Calculated properties

* α-cristobalite SiO2(101) surface with 4.9 single silanol groups per nm², band of the antisymmetric N-C stretch of CH3 bonded to N (mixed with the rock of CH3 bonded to N; the lower in wavenumber of 2 such; one mode per cell) at the reacting site after the step O-H* + HfCp(NMe2)3 → O-Hf(C5H5)(NMe2)2* + HNMe2, supercell cross-section 1.6 nm²: rev-vdW-DF2 (remark: such values missed their lab check in r2SCAN+rVV10; the product may have lower forms) harmonic vibrational frequency 1108 cm^-1
* wurtzite gallium nitride, Li_{i}-Ca_{Ga} associate, charge 0, atom: Ca with 4 N at 2.22 to 2.24 Å, part of the defect: HSE06 ΔSCF on r2SCAN geometries (remark: such values missed their lab check, which had only other elements) Ca 2p core-level binding energy shift relative to substitutional Ca on the Ga site in charge state -1 0.42 eV
* c-boron nitride, Cr_{B} center, charge -2, spin 5/2, about Td symmetry, nucleus: N with 4 B at 1.53 to 1.58 Å, 4.0 Å from the atom with the most spin, mean of 12 alike: HSE isotropic hyperfine parameter A_iso of ¹⁴N 2.00 MHz, ¹⁴N anisotropic hyperfine constant b (A∥ = a + 2b) 0.15 MHz, ¹⁴N nuclear quadrupole coupling constant -0.64 MHz, quadrupolar asymmetry parameter η_Q 0.03, site spin magnetisation (Voronoi-cell integration) 0.010 electrons, net s-electron spin within the atom's projector augmented-wave sphere 0.003 electrons
* intermediate minimum along the reaction coordinate for Ta–O scission by HF in the water-solvated Ta2O5 model cluster TaO(OH)2-OTaO(OH)2, 1 further explicit water, etchant at 1 mol/L, a path on which the metal first binds the new group; at this point: with the bond whole and a new group other than water on the metal: B3LYP-D4/C-PCM d(Ta–O) for the bond to the leaving group 1.993 Å, length of the new Ta-F bond 1.967 Å, new bond–leaving group bond angle 85 °
* amorphous indium zinc oxide with an atomic In:Zn ratio of 5:1, In atom (with a share of the trapped electrons; neighbours O at 2.19, 2.25, 2.26 and 2.29 Å; nearest metal In at 2.95 Å; 4.56 Å from the defect) at an O vacancy holding one H (charge -1; as H on metal; the missing O was bonded to 3 In; nearest metals In at 1.8 Å, In at 2.1 Å, In at 2.4 Å, In at 3.4 Å and In at 3.6 Å): LAK on r2SCAN geometries (remark: such values missed their lab check, which had only other elements; a learned potential made the glass; it may ionize in a larger cell; metals trap two of the electrons, and in HSE06 such forms are almost never as stable as charge +1) C_Q(¹¹⁵In) -232 MHz, η_Q 0.20
* cubic ZnS (F-43m) with Al on 6.25% of the Zn sites (1.6×10²¹ cm⁻³), periodic array of neutral dopants, at the undoped r2SCAN lattice, no spin-orbit coupling: TASK on r2SCAN geometries (remark: the same calculation in HSE06 missed its lab check; the sampled k-points may miss some valleys) increase in the absorption threshold energy on adding the same number of electrons to the undoped host in jellium 1.027 eV, optical effective mass for the same electron doping modelled by a uniform neutralising background instead of dopants 0.485 m_0, unscreened ω_p of the jellium-compensated pristine host at equal electron concentration 2.13 eV
* pristine (111) facet of Ir, ordered monolayer of the alkyne C12H5F17 (R-C≡CH → RCC* + ½ H2, R = 1H,1H,2H,2H-perfluorodecyl), packing density 2.62 molecules/nm², 1 per supercell: BEEF-vdW on rev-vdW-DF2 geometries (remark: this kind of calculation missed its lab check; such changes were mostly too negative) coating-induced work function change -0.50 eV
* m-hafnia, W_{Hf}-C_{O} associate, charge 0, on the O site with 3 Hf at 2.04 to 2.14 Å, atom: C with 1 W at 1.77 Å and 2 Hf at 2.20 to 2.26 Å, part of the defect: r2SCAN ΔSCF (remark: such values missed their lab check) C 1s core-level shift with respect to the carbon interstitial in the +4 charge state -10.34 eV, initial-state C 1s binding-energy shift with respect to the C interstitial with charge +4 -8.97 eV, core-hole screening contribution to the C 1s binding-energy shift with respect to the carbon interstitial with charge +4 -1.37 eV
* O_i near the a-Al2O3/a-SiO2 interface, d = 0.9 Å from interface 2 into a-Al2O3, bonding: 4 Al (q = +2), 4 Al (q = -2): HSE (remark: one site in one model; a metastable level; the defect moves or rebonds away from this site; a charge may be bound only by the small cell; this method missed its lab check; includes rebonding) mass-weighted distortion ΔQ (0/-1) 7.7 amu^½ Å
* Ba atom inserted into amorphous Si2N2O, 0 charge state, average over supercells: r²SCAN (remark: not checked against measurements; a learned potential made the glass; the guest binds to a flaw of the glass in some cells; a lower path may be missing) E_m for migration 10 Å away from the lowest-energy site 5.82 eV
* SiH2I2* dissociation to SiHI2* and H* on the Co/Si-terminated CoSi(100) surface at a preadsorbed Co coverage of 20.5 nm⁻², cell cross-section 1.17 nm^2: r2SCAN+rVV10//rev-vdW-DF2 (remark: the same calculation in rev-vdW-DF2 missed its lab check on clean surfaces' barriers; the energy of spin polarization is rev-vdW-DF2's; an adsorbed state may be short-lived; the saddle is mainly another motion than the bond's breaking; the slab's lower magnetic state isn't used; further bonds break past the saddle) E_a,rev (from separately adsorbed products) 2.09 eV
* polar orthorhombic (Pca21) ZrO2 with Mg on 6.25% of the cation sites and compensating vacancies on 3.12% of the O sites, +2% biaxial strain relative to the polar phase's (111) plane, lowest-energy orientation for this phase, one Zr30Mg2O62 SQS cell: r2SCAN+rVV10 (remark: not checked against measurements; the best-oriented polar phase is strongly distorted) smallest of the three pseudocubic lattice parameters 5.094 Å, intermediate pseudo-cubic cell parameter 5.125 Å, largest of the three pseudocubic cell lengths 5.260 Å
* zinc-blende GaP in F-43m, Ti on Ga's site, charge 0, spin 1/2, about D2 symmetry, nucleus: Ga with 4 P at 2.35 to 2.36 Å, 3.89 Å from the atom with the most spin, mean of 4 alike: HSE site spin magnetisation (Voronoi-cell integration) 0.009 electrons, net s-electron spin within the atom's projector augmented-wave sphere 0.004 electrons, N_p↑ − N_p↓ in the atom's PAW sphere 0.006 electrons
* ScAl7N8 in Cm, Li_{Al} center, atomically ordered alloy, substitution at the 2a Wyckoff site, 4 neighbouring N atoms, average site–N distance 1.91 Å: DD-RSH-CAM (remark: this charge state isn't settled) closest lithium–nitrogen distance, charge state 0 1.97 Å, Li displacement from the ideal lattice site, charge state 0 0.24 Å, closest lithium–nitrogen distance, charge state -1 2.02 Å, Li displacement from the ideal lattice site, charge state -1 0.17 Å, closest lithium–nitrogen distance, charge state -2 2.01 Å, Li displacement from the ideal lattice site, charge state -2 0.02 Å
* amorphous gallium zinc oxide with an atomic Ga:Zn ratio of 5:1, O atom (of a hydroxyl; neighbours Ga at 1.87 Å (which has 4 O), Ga at 2.19 Å (5 O); H at 0.972 Å; 0.97 Å from the defect) at interstitial H (charge +1; as a hydroxyl; nearest metals Ga at 2.3 Å, Ga at 2.8 Å, Ga at 2.9 Å, Zn at 2.9 Å and Ga at 3.1 Å): LAK with a full core hole on r2SCAN geometries (remark: such values missed their lab check; a learned potential made the glass) E_onset(with defect) − E_onset(without defect) for the same atom's O K-edge absorption 1.31 eV, O K-edge XAS centroid shift vs. the same atom in the defect-free structure 0.73 eV
* amorphous Ga-Zn oxide (Ga:Zn = 1:2), O atom (bonded to 1 Ga and 2 Zn; 2.85 Å from the defect) at interstitial H (charge -1; as a hydroxyl; nearest metals Ga at 2.3 Å, Zn at 2.4 Å, Ga at 2.6 Å, Ga at 2.7 Å and Zn at 2.8 Å): r²SCAN (remark: such values missed their lab check; a learned potential made the glass; it may ionize in a larger cell; metals trap two of the electrons, and in HSE06 such forms are almost never as stable as charge +1) NQCC C_Q for ¹⁷O 4.52 MHz, η_Q 0.77
* 3C-SiC (F-43m) with V on 1.56% of the Si sites (7.6×10²⁰ cm⁻³), periodic array of neutral dopants, at the undoped r2SCAN lattice, site symmetry -42m, no spin-orbit coupling: r²SCAN (remark: not checked against measurements; another form is close in energy, and other methods may prefer it; one dopant per cell can't show mixed charge states) number of mobile carriers per dopant in the bands of the host 0.00
* copper iodide (CuI) in F-43m, tensile loading in the [110] direction, uniaxial stress state: r²SCAN (remark: past the first instability in r2SCAN) ΔV/V_0 at 17.5% tensile strain 3.9 %, ΔV/V_0 at 20% tensile strain 4.0 %, ΔV/V_0 at 22.5% tensile strain 4.0 %, ΔV/V_0 at 25% tensile strain 4.0 %
* Al(N(CH3)2)3Cl* on D0₂₃-ZrAl3(110) (Al-terminated): rev-vdW-DF2 Bader charge on the adsorbate (net) -1.17 e, work function shift on adsorption at 1 adsorbate per 2.45 nm² -0.25 eV, maximum harmonic vibrational wavenumber of the adsorbate 3064 cm^-1
* disilicon dinitride oxide (Si2N2O) in Cmc21, N_{O}-C_{N} associate, charge +1, spin 1/2, about C1 symmetry, nucleus: Si with 1 O at 1.62 Å and 3 N at 1.72 to 1.76 Å, 5.57 Å from the atom with the most spin: PBEsol on HSE06 geometries site spin magnetisation (Voronoi-cell integration) 0.004 electrons
* the transition state in the aqueous oxidation of the Si-Si bond of Si(SiH3)(OH)2-SiH3 (a cluster model of silicon) by Cl2, 3 further explicit waters, etchant at 1 mol/L, one-step oxidation; at this point: 2 Si-Cl bonds form, Si-Si breaks and Cl-Cl breaks: B3LYP-D4/C-PCM interatomic distance r(Si-Si) for the bond to the departing group 2.530 Å, imaginary frequency magnitude 206 cm^-1, bond-forming Si–Cl distance 2.945 Å, angle θ between the incipient bond and the bond to the leaving group (LG) 60 °
* initially bare Ge(100), with buckled dimers (p(2×2)), then modified (added O: 0.8 per nm²), recoil ejection of Ge from the surface, kick along the outward normal to the Ge atom, which has 2 Ge-Ge and 1 Ge-O bonds to the surface and lies 0.07 Å below the highest atom, 1.28 nm² cell at 0 K: r²SCAN mean Ge-Ge bond length between it and the surface before the kick 2.59 Å, Ge–O internuclear separation for the bond holding it to the surface before the recoil is applied 1.86 Å, avg. Bader charge (bonded O neighbors, pre-kick) -1.17 e
* Al2SbAs in P-4m2, interstitial K, an ordered alloy, in the growth that favours it most, with chemical potentials relative to the elements of -0.99 eV for K: r2SCAN+rVV10 with HSE06 band edges + a hydrogenic model with r2SCAN's band mass (remark: a lower state may be missing; not checked against measurements) defect formation energy of the 0 charge state for E_F at the valence band edge 3.12 eV
* amorphous indium gallium oxide with an atomic In:Ga ratio of 1:1, O atom (bonded to 3 In and 1 Ga; 3.14 Å from the defect) at an O vacancy with one H 2.5 Å away (charge -1; as H on metal; the missing O was bonded to 3 In; the metals nearest to the vacant site are In at 1.6 Å, In at 1.9 Å, In at 2.2 Å, Ga at 3.2 Å and In at 3.5 Å): HSE06 on r2SCAN geometries (remark: such values missed their lab check; a learned potential made the glass; metals trap two of the electrons, and in HSE06 such forms are almost never as stable as charge +1) NQCC C_Q for ¹⁷O 3.35 MHz